{"compound": "hexagonal V3C2As2", "space_group": "P63/mmc", "method": "DFT (r2SCAN)", "magnetic moment [μB/atom]": 0.00}
{"compound": "Cu2Te", "space_group": "P-3m1", "method": "DFT (LDA)", "magnetic moment [μB/atom]": 0.00}